1. YAuCuSi2, (100) film, about 10 Å thick, with Ag for the outermost Au: r²SCAN D(E) averaged from about 0.2 eV below to about 0.2 eV above E_F 0.339 states/eV per atom
2. Au₆In₃Sb₂ [P2₁/c], (010) surface, 11.3 Å film: r²SCAN+D3(BJ)-ATM (remark: doubtful) D(E) averaged from about 0.2 eV below to about 0.2 eV above E_F 0.296 states/eV per atom